Simulation summary

Crystal & System & Method & Remark & Result \\
\hline
anatase-phase TiO$_2$ with 1 Pb substituted for Ti and 1 O atom removed in a cell of 12 formula units & lowest-energy configuration found, relaxed to zero stress, space group P1, parent anatase axes with a ≤ b, single domain at 0 K and constant strain & r2SCAN+rVV10 with PBEsol's Born charges and ε∞ & this method missed its lab check; the anatase cell is partly reconstructed & permittivity between fields of ±1 MV/cm (along b) 44.0; polarization induced by 1 MV/cm (along b, in the stiffer sense) 3.72 μC/cm²; energy density stored at 1 MV/cm (along b, in the stiffer sense) 1.84 J/cm³; polarization induced by 1 MV/cm (along b, in the softer sense) 3.89 μC/cm²; energy density stored at 1 MV/cm (along b, in the softer sense) 1.96 J/cm³ \\
rutile TiO2 with 2 Ga for Ti and 1 O vacancy in 8 formula units & lowest arrangement found, stress-free, space group P1, the ideal rutile cell's axes a ≤ b, single domain at 0 K and fixed strain & r2SCAN+rVV10 with PBEsol's Born charges and ε∞ & this method missed its lab check; functionals disagree on whether it's polar; the cell is polar, so this may be a frozen ferroelectric's response; undoped rutile TiO2 comes out much too soft & permittivity between fields of ±1 MV/cm (along b) 107; polarization induced by 1 MV/cm (along b, in the stiffer sense) 8.52 μC/cm²; energy density stored at 1 MV/cm (along b, in the stiffer sense) 3.43 J/cm³; polarization induced by 1 MV/cm (along b, in the softer sense) 10.33 μC/cm²; energy density stored at 1 MV/cm (along b, in the softer sense) 4.68 J/cm³ \\
Ruddlesden-Popper Sr$_2$TiO$_4$ with 2 Sr replaced by Pb per 4 formula units & lowest arrangement found, stress-free, space group P-1, the ideal Ruddlesden-Popper cell's axes a ≤ b, single domain at 0 K and fixed strain & DFT-LDA & the same calculation in r2SCAN+rVV10 missed its lab check & permittivity between fields of ±1 MV/cm (along a) 73.9; polarization induced by 1 MV/cm (along a) 6.46 μC/cm²; energy density stored at 1 MV/cm (along a) 3.17 J/cm³ \\
SrGeO$_3$ with the perovskite structure & T = 0 K, single domain, constant-strain conditions, stress-free I4/mcm geometry, pseudo-cubic c ≥ b ≥ a & DFT-LDA & not checked against measurements; its symmetry isn't settled; the gap is narrow, which makes responses unsure & permittivity between fields of ±1 MV/cm (along c) 20.4; polarization induced by 1 MV/cm (along c) 1.72 μC/cm²; energy density stored at 1 MV/cm (along c) 0.86 J/cm³ \\
anatase-phase TiO$_2$ with 2 Nd substituted for Ti and 1 O atom removed in a cell of 8 formula units & lowest-energy configuration found, relaxed to zero stress, space group P1, parent anatase axes with a ≤ b, single domain at 0 K and constant strain & DFT (PBEsol) & the same calculation in r2SCAN+rVV10 missed its lab check; the anatase cell is probably only metastable; the anatase cell is partly reconstructed & permittivity between fields of ±1 MV/cm (along a) 25.0; polarization induced by 1 MV/cm (along a, in the stiffer sense) 2.09 μC/cm²; energy density stored at 1 MV/cm (along a, in the stiffer sense) 1.04 J/cm³; polarization induced by 1 MV/cm (along a, in the softer sense) 2.16 μC/cm²; energy density stored at 1 MV/cm (along a, in the softer sense) 1.08 J/cm³ \\
rutile TiO$_2$ supercell (8 formula units) containing 1 interstitial H plus 1 Al substituting for Ti & lowest-energy config. found, (110) film strained to match MoO$_2$, s.g. P1, ideal rutile axes a ≤ b, monodomain, 0 K, const. strain & r2SCAN+rVV10 with PBEsol's Born charges and ε∞ & this method missed its lab check; undoped rutile TiO2 comes out much too soft & permittivity between fields of ±1 MV/cm (normal to the film) 50.2; polarization induced by 1 MV/cm (normal to the film, in the stiffer sense) 4.05 μC/cm²; energy density stored at 1 MV/cm (normal to the film, in the stiffer sense) 1.98 J/cm³ \\
perovskite SrTiO$_3$:Ca (4 Ca_Sr per 8 f.u.) & one quasi-random cell, (001) film clamped to the lattice of SrRuO3, space group Pm, pseudocubic axes a ≤ b, single domain at 0 K and fixed strain & r2SCAN+rVV10 with PBEsol's Born charges and ε∞ & this method missed its lab check; the perovskite cell's tilts and polarity may come from its cation order; for one orientation of the dopants; the cell is polar, so this may be a frozen ferroelectric's response; omits the quantum motion that keeps real SrTiO3 non-polar & permittivity between fields of ±1 MV/cm (normal to the film) 92.7; polarization induced by 1 MV/cm (normal to the film) 8.12 μC/cm²; energy density stored at 1 MV/cm (normal to the film) 4.04 J/cm³ \\
anatase phase of TiO$_2$ & (100) film at -2% biaxial strain, space group Imma, the ideal anatase cell's axes, single domain at 0 K and fixed strain & r2SCAN+rVV10 with PBEsol's Born charges and ε∞ & this method missed its lab check & permittivity between fields of ±1 MV/cm (normal to the film) 74.0; polarization induced by 1 MV/cm (normal to the film) 6.46 μC/cm²; energy density stored at 1 MV/cm (normal to the film) 3.19 J/cm³ \\